HISS gives a slab model of the (11-20) surface of PtCo3Rh (~8 Å thick) a mean density of states in a window of roughly ±0.2 eV centred on EF of 0.194 states/eV per atom, a spin polarization near the Fermi level of 26.09 % and a maximum atom-resolved spin moment of 2.343 μB.
GGA-PBEsol predicts that V3C (010) (Pnma) (16.4 Å slab) has a mean density of states in a window of roughly ±0.2 eV centred on EF of 0.931 states/eV per atom.
r²SCAN gives the (010) facet of diindium trisulfide (In2S3) (Fddd) (8.0 Å slab) an ionization energy of 6.15 eV.
r²SCAN predicts that Rh4ScSn7 (Amm2) (far pair) has a mean density of states in a window of roughly ±0.4 eV centred on EF of 0.398 states/eV per atom and a defect–defect interaction energy (negative if attractive) of 0.145 eV.